Simulation summary

When Cd$_{5}$ZnTeS$_{3}$Se$_{2}$ (Cm, monoclinic) is calculated with LDA (remark: doubtful: it includes the strain energy of another functional's geometry), the mixing energy relative to Cd$_{5}$ZnS$_{4}$Se$_{2}$ and Cd$_{5}$ZnTe$_{4}$Se$_{2}$ in the Cm structure is 22.15 meV per atom.
We ran HSE06 on Cd$_{5}$ZnTe$_{2}$S$_{2}$Se$_{2}$ (Cm, monoclinic) and found that its mixing energy relative to Cd$_{5}$ZnS$_{4}$Se$_{2}$ and Cd$_{5}$ZnTe$_{4}$Se$_{2}$ in the Cm structure is 23.95 meV per atom.